| formula | space group | functional | remark | result |
|---|---|---|---|---|
| Hf3Rh2In3 | P-62m | DFT-r2SCAN | - | net magnetic moment 0.00 μB per atom |
| cubic SiGe (110) with a hexagonal NbN (10-10) overlayer | - | r²SCAN+rVV10 | this method failed a lab check: work of separation | work of separation 1.26 J/m² |
| monoclinic TaAs2 (20-1)/trigonal CaMg2Bi2 (10-11) interface | - | r²SCAN+rVV10 with HSE06 band edges | this method failed a lab check: a barrier's change between two metals on one substrate | electron barrier 0.874 eV |
| Zn3Se2S | Cc | DFT-r2SCAN | - | density 4.94 g/cm³; energy above competing phases 5 meV/atom; cohesive energy 2.96 eV/atom |